Simulation summary

ZnAsP in No. 160 was studied in TM, where its average DOS within approximately ±0.2 eV of the Fermi level equals 0.310 states/eV per atom and its mean magnitude of the group velocity on the Fermi surface equals 9.856 10⁵ m/s.
Within r²SCAN, CrCu2GeSe4 in No. 121 (-3% (001) biaxial strain) is found to have an average DOS within approximately ±0.2 eV of the Fermi level of 0.443 states/eV per atom, a spin polarization near the Fermi level of 62.91 % and a maximum local spin moment of 3.602 Bohr magnetons.
Within r²SCAN, VNb2N3 in No. 155 is found to have an average DOS within approximately ±0.2 eV of the Fermi level of 0.106 states/eV per atom.
Within TM, PtW3 in No. 223 is found to have an average DOS within approximately ±0.2 eV of the Fermi level of 0.892 states/eV per atom.
ordered Ga0.5Al0.5Bi in No. 186 was studied in rev-vdW-DF2 (remark: doubtful), where its average DOS within approximately ±0.2 eV of the Fermi level equals 0.601 states/eV per atom.
Within PBEsol, PtCo4Mo in No. 216 (+2% (001) biaxial strain) is found to have an average DOS within approximately ±0.2 eV of the Fermi level of 1.643 states/eV per atom, a spin polarization near the Fermi level of -56.75 %, a maximum local spin moment of 0.938 Bohr magnetons, a spin-orbit-induced magnetic anisotropy energy (positive for an easy axis) of -0.038 meV per atom, a MCA energy density (+ easy axis, − easy plane) of -0.518 MJ/m³ and a M_orb for the most magnetic atomic species of 0.044 Bohr magnetons.
Ta in Fd-3m was studied in optB88-vdW, where its average DOS within approximately ±0.2 eV of the Fermi level equals 1.122 states/eV per atom.
Al3BN2P2 in No. 156 was studied in LDA, where its average DOS within approximately ±0.2 eV of the Fermi level equals 0.051 states/eV per atom.